Calculated properties

compound & space group & case & lab value & theory & remark & result \\
\hline
monoclinic benzene (C6H6) & P2_1/c, no. 14 & under 1.5 GPa & - & r²SCAN+D3(BJ) & doubtful & harmonic average of the effective mass of holes over crystal directions 2.068 m₀ \\
Co6PtPd & P4/mmm, no. 123 & uniaxial strain ε = +3.6% along [110] & - & r²SCAN+rVV10 & - & magnetization M 1.55 μ_B/atom \\
B2 PdAl & - & -0.8% (001) biaxial strain & - & HSE06 & doubtful: the k-mesh, or the interpolation on it, may be too coarse & ΔE vs. the undeformed cell 0.908 meV/atom; mean in-plane stress (negative in compression) -1.060 GPa \\
Sr3ZnO4 & Amm2, no. 38 & - & - & vdW-DF3-opt2 & - & theoretical bandgap energy 1.74 eV \\
UCdO4 & R-3m & +4.5% biaxial strain in the (0001) plane, other dimensions held & - & r²SCAN+SOC & doubtful & CBM effective mass 5.97 m₀ \\
Rb2LiAuH6 & I4/mmm, no. 139 & uniaxial strain ε = +1% along [100] & - & PBEsol & doubtful & harmonic average of the effective mass of holes over crystal directions 0.766 m₀ \\
Rb2MoBr5I & I4mm & - & - & LDA & doubtful: it includes the strain energy of another functional's geometry & E_form -1.58 eV atom⁻¹ \\
Ti2InN & P6_3/mmc, no. 194 & +1.6% (10-10) biaxial strain & unstrained Ti2InN (Cr2AlC type, P63/mmc): band gap 0 eV (a metal, no gap) & r²SCAN-L & - & theoretical bandgap energy 0.00 eV \\
K2AuCuTe2 & C2/m & - & - & r2SCAN & - & E_form -0.73 eV atom⁻¹ \\
Ba4Mg3Cd & P4/mmm, no. 123 & - & - & PBEsol & - & elastic stiffness coefficient c33 24.92 GPa; elastic stiffness coefficient c44 19.34 GPa; Poisson's ratio ν_H in the Hill approximation 0.260; polycrystalline P-wave velocity 2.909 km s⁻¹; speed of sound (shear waves, polycrystal) 1.657 km s⁻¹; Debye temperature derived from elastic moduli 162.7 K \\
NaInO2 (sodium indate) & R-3m, no. 166 & - & - & MS-B86bl & - & atomic volume 12.9 Å³/atom \\
VAu4 & C2/m, no. 12 & +1% (100) biaxial strain & unstrained VAu4 (phase not stated): saturation moment per atom 0.166 μB (4.2 K, at 44 kOe, ordered by annealing under compression) & HSE06 & - & magnetization M 0.00 μ_B/atom \\
La2Ir4GaSn3 & P-4m2, no. 115 & - & - & SevenNet-0 (machine-learned potential) & - & polycrystalline shear modulus in the Voigt-Reuss-Hill approximation 13.40 GPa; Young's modulus (Voigt–Reuss–Hill average) 38.75 GPa; elastic stiffness coefficient c11 137.7 GPa; elastic stiffness coefficient c12 95.63 GPa; elastic stiffness coefficient c13 122.3 GPa; elastic stiffness coefficient c33 155.6 GPa \\
SrHfPb2O6 & F-43m, no. 216 & - & - & r²SCAN+rVV10 & doubtful & harmonic average of the effective mass of holes over crystal directions 1.483 m₀ \\
C40H60N2O6 & P-1, no. 2 & under 1 GPa & - & rVV10 & without LO-TO splitting & highest phonon wavenumber at q = 0 (without LO–TO splitting) 3162 cm^-1 \\
C20H16Br4FeS8Se8 & P-1 & +1% uniaxial strain along [010] & - & rVV10 & - & lattice parameter a 6.619 Å; unit-cell parameter b 8.203 Å; unit cell dimension c 33.08 Å; D_calc 2.821 g cm⁻³; avg. NN distance r_NN 1.474 Å; d_min(H–first shell) 1.091 Å \\
Au6InSb & Pmm2, no. 25 & uniaxial strain ε = -3% along [100] & - & r2SCAN & - & lattice parameter a 4.806 Å; unit-cell parameter b 6.080 Å; unit cell dimension c 5.172 Å; D_calc 15.58 g cm⁻³; avg. NN distance r_NN 2.937 Å; d_min(Sb–first shell) 2.964 Å \\
CBrN & R3m, no. 160 & - & - & LDA & - & harmonic average of the effective mass of holes over crystal directions 1.397 m₀; polycrystalline shear modulus in the Voigt-Reuss-Hill approximation 8.03 GPa; Young's modulus (Voigt–Reuss–Hill average) 20.58 GPa; elastic stiffness coefficient c11 16.12 GPa; elastic stiffness coefficient c12 6.81 GPa \\
Cd4S2SeTe & P3m1, no. 156 & - & - & MACE-MPA-0 (machine-learned potential) & - & E_form -0.57 eV atom⁻¹ \\
ScTaN2O & P4mm & - & - & HSE06 & - & CBM effective mass 0.33 m₀ \\
CO2 (carbon dioxide) & Cmce, no. 64 & under 0.5 GPa & - & optB86b-vdW & - & harmonic average of the effective mass of holes over crystal directions 2.711 m₀ \\
IrCo5Ag2 & Amm2, no. 38 & - & - & r2SCAN & - & atomic volume 13.1 Å³/atom \\
Nb2WIrO8 & Imm2, no. 44 & - & - & MS1 & - & atomic volume 11.5 Å³/atom \\
Ba2VO3H & Immm, no. 71 & under 6 GPa & - & HSE06 & - & magnetization M 0.00 μ_B/atom \\
VTiTaC3 & Imm2, no. 44 & - & - & rev-vdW-DF2 & - & E_form -0.77 eV atom⁻¹ \\
Ta7Mo & I4/mmm, no. 139 & - & - & PET-OMat-S (machine-learned potential) & - & bulk modulus K 191 GPa \\
NaCa2Ga4 & Immm, no. 71 & - & - & PBEsol & - & average DOS within approximately ±0.2 eV of the Fermi level 0.435 states/eV per atom \\
WV2C & Cmcm, no. 63 & - & - & SCAN & - & average DOS within approximately ±0.2 eV of the Fermi level 0.442 states/eV per atom \\
Ruddlesden-Popper strontium orthostannate & I4/mmm, no. 139 & uniaxial strain ε = -1% along [110] & unstrained Sr2SnO4 (K2MgF4 type, I4/mmm): a = 4.037, c = 12.53 Å & HSE06 & - & lattice parameter a 4.045 Å; unit cell dimension c 12.64 Å; D_calc 5.747 g cm⁻³; avg. NN distance r_NN 2.143 Å; d_min(Sn–first shell) 2.023 Å; distance from Sn to its farthest first-shell neighbor 2.061 Å \\
YScGe2O7 & C2, no. 5 & - & - & revTPSS & doubtful: it includes the strain energy of another functional's geometry & E_form -2.62 eV atom⁻¹ \\
BaAlAsPO8 & P3m1, no. 156 & under +5.4% shear between [1-100] and [0001] & - & r2SCAN & - & avg. NN distance r_NN 1.723 Å; d_min(As–first shell) 1.660 Å; distance from As to its farthest first-shell neighbor 1.676 Å \\
Mg2CuAlSe4 & I-42m & - & - & vdW-DF & - & Debye temperature derived from elastic moduli 258.9 K \\